amorphous Ba0.4La0.34Si0.26O1.43
functional: DFT (r2SCAN)
remark: a learned potential made the glass
static dielectric constant: 16.9

amorphous Hf0.59La0.3Ta0.11O1.905
functional: DFT (r2SCAN)
remark: a learned potential made the glass
static dielectric constant: 21.5

amorphous Ta0.52Al0.48O2.02
functional: DFT (r2SCAN)
remark: a learned potential made the glass
static dielectric constant: 12.7

amorphous HfAlOxNy (Hf:Al = 58:42, O:N = 74:26)
functional: r²SCAN with HSE06's shift
remark: a learned potential made the glass
theoretical Tauc gap: 4.08 eV
refractive index at 633 nm: 2.115

amorphous In0.56Mg0.26Si0.18O1.46
functional: r²SCAN+rVV10
remark: a learned potential made the glass
density: 5.216 g/cm³
Young's modulus: 101 GPa
mean coordination of the cations: 5.11
mean bond length: 2.050 Å
formation energy: -2.28 eV/atom

amorphous Zn0.49In0.39Al0.12O1.255
functional: r²SCAN+rVV10
remark: a learned potential made the glass
density: 5.801 g/cm³
Young's modulus: 101 GPa
mean coordination of the cations: 4.73
mean bond length: 2.042 Å
formation energy: -1.84 eV/atom

amorphous Hf74Ta14Al12 oxide
functional: DFT (r2SCAN)
remark: a learned potential made the glass
static dielectric constant: 17.9

amorphous Hf62Ge31Si7 oxide
functional: r²SCAN+rVV10
remark: a learned potential made the glass
density: 7.242 g/cm³
Young's modulus: 117 GPa
mean coordination of the cations: 5.62
mean bond length: 2.009 Å
formation energy: -3.03 eV/atom

amorphous C-B-H-N (24 at.% B, 18 at.% H and 11 at.% N, balance C, mass density 2.899 g cm⁻³)
functional: r²SCAN+rVV10
remark: a learned potential made the glass
Young's modulus: 503 GPa
mean coordination: 3.87
mean bond length: 1.537 Å
formation energy: 0.229 eV/atom
pressure: 29 GPa

amorphous SiLaOxNy (Si:La = 91:9, O:N = 23:77)
functional: r²SCAN+rVV10
remark: a learned potential made the glass
density: 3.380 g/cm³
Young's modulus: 195 GPa
mean coordination of the cations: 4.26
mean bond length: 1.852 Å
formation energy: -1.54 eV/atom

amorphous Al0.6Zr0.29La0.11O1.645
functional: r²SCAN+rVV10
remark: a learned potential made the glass
density: 4.383 g/cm³
Young's modulus: 126 GPa
mean coordination of the cations: 5.39
mean bond length: 2.026 Å
formation energy: -3.42 eV/atom

amorphous In0.78Zn0.13Sn0.09O1.48
functional: r²SCAN with HSE06's shift
remark: a learned potential made the glass
refractive index at 633 nm: 2.153

amorphous ZrYHfOxNy (Zr:Y:Hf = 64:20:16, O:N = 50:50)
functional: r²SCAN with HSE06's shift
remark: a learned potential made the glass
theoretical Tauc gap: 3.10 eV
refractive index at 633 nm: 2.527

amorphous Si0.65B0.2P0.15O1.975
functional: r²SCAN+rVV10
remark: a learned potential made the glass
density: 2.192 g/cm³
Young's modulus: 52.5 GPa
mean coordination of the cations: 3.82
mean bond length: 1.568 Å
formation energy: -2.77 eV/atom

amorphous Ti0.53Zr0.47
functional: DFT (r2SCAN)
remark: a learned potential made the glass
density: 5.625 g/cm³
mean coordination: 12.1
mean bond length: 3.043 Å
formation energy: 0.136 eV/atom

amorphous In0.51Si0.28Ga0.21O1.64
functional: r²SCAN with HSE06's shift
remark: a learned potential made the glass
theoretical Tauc gap: 3.11 eV
refractive index at 633 nm: 1.865

amorphous Si75La25 oxide
functional: hybrid DFT (HSE06)
remark: a learned potential made the glass
theoretical gap with tail states: 5.77 eV

amorphous Ta0.69Ti0.31O2.345
functional: DFT (r2SCAN)
remark: a learned potential made the glass
static dielectric constant: 24.1

amorphous Sn0.8Zr0.12In0.08O1.96
functional: DFT (r2SCAN)
remark: a learned potential made the glass
static dielectric constant: 15.2

amorphous Si0.57Al0.43O1.785
functional: hybrid DFT (HSE06)
remark: a learned potential made the glass
theoretical gap with tail states: 5.78 eV

amorphous Hf0.56Si0.23Al0.21O1.895
functional: r²SCAN+rVV10
remark: a learned potential made the glass
density: 6.733 g/cm³
Young's modulus: 127 GPa
mean coordination of the cations: 5.45
mean bond length: 1.971 Å
formation energy: -3.43 eV/atom

amorphous SiAlOxNy (Si:Al = 78:22, O:N = 88:12)
functional: DFT (r2SCAN)
remark: a learned potential made the glass
static dielectric constant: 5.02

amorphous Si0.41Sb0.15Te0.44
functional: r²SCAN+rVV10
remark: a learned potential made the glass
density: 4.523 g/cm³
Young's modulus: 27.8 GPa
mean coordination: 3.00
mean bond length: 2.562 Å
formation energy: 0.0738 eV/atom

amorphous Co86Y14
functional: DFT (r2SCAN)
remark: a learned potential made the glass
density: 7.811 g/cm³
mean coordination: 12.2
mean bond length: 2.658 Å
formation energy: 0.0315 eV/atom

amorphous Ge0.11Te0.05Se0.84
functional: DFT (r2SCAN)
remark: a learned potential made the glass
static dielectric constant: 8.77

amorphous Hf0.55Si0.36La0.09O1.955
functional: r²SCAN+rVV10
remark: a learned potential made the glass
density: 6.464 g/cm³
Young's modulus: 95.8 GPa
mean coordination of the cations: 5.41
mean bond length: 2.022 Å
formation energy: -3.43 eV/atom

amorphous SiCaMgAlOxNy (Si:Ca:Mg:Al = 55:18:18:9, O:N = 85:15)
functional: r²SCAN+rVV10
remark: a learned potential made the glass
density: 2.835 g/cm³
Young's modulus: 99.8 GPa
mean coordination of the cations: 4.61
mean bond length: 1.933 Å
formation energy: -2.79 eV/atom

amorphous Hf0.52Ti0.37Ta0.11O2.055
functional: DFT (r2SCAN)
remark: a learned potential made the glass
static dielectric constant: 21.5

amorphous Si0.95Ge0.05O2
functional: r²SCAN+rVV10
remark: a learned potential made the glass
density: 2.236 g/cm³
Young's modulus: 64.8 GPa
mean coordination of the cations: 4.00
mean bond length: 1.627 Å
formation energy: -2.91 eV/atom

amorphous In0.65Zn0.2Sn0.15O1.48
functional: r²SCAN with HSE06's shift
remark: a learned potential made the glass
refractive index at 633 nm: 2.123

amorphous Ge0.44Te0.45Se0.11
functional: r²SCAN with HSE06's shift
remark: a learned potential made the glass
refractive index at 1550 nm: 4.446

amorphous Co0.73Zr0.15Ni0.12
functional: DFT (r2SCAN)
remark: a learned potential made the glass
density: 8.459 g/cm³
mean coordination: 12.4
mean bond length: 2.604 Å
formation energy: -0.0205 eV/atom